First-principles data

We ran r²SCAN on an extra N atom in amorphous Ta36Si14N50 (in one cell, at the highest saddle of the easiest endless path, with nearby atoms Ta 1.89, Ta 1.99, Ta 2.23 Å away) (remark: a learned potential made the glass; no mode is imaginary here, as the unstable one also moves the host) and found that its N vibrational frequency (frozen host, lowest of three modes) is 415 cm⁻¹, its second-highest of the three vibrational frequencies of N in the frozen host is 432 cm⁻¹ and its highest of the three N vibrational frequencies with host atoms fixed is 793 cm⁻¹.

We ran rev-vdW-DF2 on subsurface interstitial N under the stepped Mo(321) surface (1.8 N atoms/nm², most stable site 2.15 to 4.3 Å deep) and found that its N vibrational frequency (lowest of three modes, frozen lattice) is 383 cm⁻¹, its N vibrational frequency (second highest of three modes, frozen lattice) is 393 cm⁻¹ and its highest of the three vibrational frequencies of N (host atoms fixed) is 804 cm⁻¹.

We ran rev-vdW-DF2 on the transition state for diffusion of N into the Al-terminated θ-CuAl2(001) surface (the most weakly bound atom of an adsorbed layer of 9.6 N atoms/nm² (7 per cell), with the others left on the surface, between its most stable site up to 2.15 Å deep and that 2.15 to 4.3 Å deep) (remark: the layer reconstructs the surface, and other reconstructions may be lower; a whole plane shifted sideways, so it may depend on the slab's size; the saddle leads to a state with another adatom moved) and found that its frozen-host vibration frequency of the nitrogen atom for the softer of its two modes transverse to the path is 409 cm⁻¹ and its frozen-host vibration frequency of the nitrogen atom for the harder of its two modes transverse to the path is 689 cm⁻¹.

When the atomic N adsorbate on the Ir(111) slab (N coverage 5.2 atoms/nm² (3 per cell), most weakly bound adatom at its most stable site, the rest staying adsorbed) is calculated with rev-vdW-DF2 (remark: metastable, as a structure with two adatoms bonded lies lower), the N vibrational frequency (lowest of three modes, frozen lattice) is 455 cm⁻¹, the N vibrational frequency (second highest of three modes, frozen lattice) is 457 cm⁻¹ and the highest of the three vibrational frequencies of N (host atoms fixed) is 568 cm⁻¹.

We ran rev-vdW-DF2 on N/NiAl(110) (Al–Ni-terminated surface) (1.4 N/nm², most stable site) and found that its N vibrational frequency (lowest of three modes, frozen lattice) is 262 cm⁻¹, its N vibrational frequency (second highest of three modes, frozen lattice) is 469 cm⁻¹ and its highest of the three vibrational frequencies of N (host atoms fixed) is 646 cm⁻¹.

We ran rev-vdW-DF2 on the atomic N adsorbate on the Pt(111) slab (2.1 N/nm², most stable site) and found that its N vibrational frequency (lowest of three modes, frozen lattice) is 482 cm⁻¹, its N vibrational frequency (second highest of three modes, frozen lattice) is 495 cm⁻¹ and its highest of the three vibrational frequencies of N (host atoms fixed) is 498 cm⁻¹.

When the transition state for diffusion of N into the Cu(111) surface (2.0 N atoms/nm², between its most stable site on the surface and that up to 2.15 Å deep) is calculated with rev-vdW-DF2, the frozen-host vibration frequency of the nitrogen atom for the softer of its two modes transverse to the path is 604 cm⁻¹ and the frozen-host vibration frequency of the nitrogen atom for the harder of its two modes transverse to the path is 672 cm⁻¹.

When the saddle point for N migration into the Si-terminated (10-12) surface of TaSi2 (1.0 N atoms per nm², between the lowest-energy site up to 2.15 Å below the surface and the lowest-energy site 2.15–4.3 Å below it) is calculated with rev-vdW-DF2 (remark: rough, as the saddle is mainly a motion of other atoms; the saddle leads to a state with a displaced host atom), the frozen-host vibration frequency of the nitrogen atom for the softer of its two modes transverse to the path is 324 cm⁻¹ and the frozen-host vibration frequency of the nitrogen atom for the harder of its two modes transverse to the path is 611 cm⁻¹.

We ran rev-vdW-DF2 on subsurface nitrogen occupying an interstitial position in Si-terminated ZrSi2(021) (axes c < a < b, 1.6 N atoms/nm², most stable site up to 2.58 Å deep) (remark: a host atom moved far off its site) and found that its N vibrational frequency (lowest of three modes, frozen lattice) is 238 cm⁻¹, its N vibrational frequency (second highest of three modes, frozen lattice) is 316 cm⁻¹ and its highest of the three vibrational frequencies of N (host atoms fixed) is 610 cm⁻¹.